Calculated properties

a-HfSiO4, reaction Hf-O + HBr → Hf-Br + H-O of one molecule with one Hf-O bond, attack on Hf bonded to 6 O, cleaving one typical 2.17 Å bond to O that links 3 Hf, at 104° and 121° to that bond by r2SCAN on r2SCAN+rVV10 geometries (remark: the same calculation in r2SCAN+rVV10 missed its lab check on reaction energies; a learned potential made the glass; other bonds change too; the search is unsure in glasses with a metal; the molecule falls apart with no barrier) → reaction energy (from the free gas and the empty glass, negative if favourable) 0.94 eV
the reaction PF* → F* + P* on Pt(111) by r2SCAN+rVV10//rev-vdW-DF2 (remark: not checked against measurements) → reaction energy (each species adsorbed separately) 1.29 eV